formula & space group & case & functional & remark & average vF [10⁵ m/s] \\
\hline
hafnium cadmium carbide Hf₂CdC & R3̄m, rhombohedral & - & PBEsol+SOC & doubtful & 4.038 \\
Mo-Cu compound MoCu₃ & Pmmm, orthorhombic & - & HSE06 & - & 5.371 \\
Hf-Ti-Rh compound Hf₂TiRh & P4/mmm, tetragonal & - & PBEsol & doubtful & 2.595 \\
Mg-La-Y compound MgLaY & I4mm, tetragonal & - & BEEF-vdW & - & 2.057 \\
hafnium zinc nitride Hf₂ZnN & R3̄m, rhombohedral & ε_biax = +1.2% in the (0001) plane & HSE06 & doubtful & 6.167 \\
Pd2InAl & P4/mmm & - & HSE06 & doubtful & 10.61 \\
V-Rh-Ga compound V₂RhGa & P4/mmm, tetragonal & - & r2SCAN+SOC & doubtful & 3.211 \\
Zr-Ru-Zn compound ZrRuZn₂ & P4/mmm, tetragonal & at the lattice parameters of ZrRuAu₂ & LDA+SOC & doubtful & 4.077 \\